Simulation summary

Crystal; Space group; Functional; Remark; Result
Hg2Cd2Se3Te; R3m; OFR2; doubtful: it includes the strain energy of another functional's geometry; E_form -0.4 eV atom⁻¹
PtNiSr2O6; P-3m1; DFT-HSE06; -; calculated minimum direct band gap 2.457 eV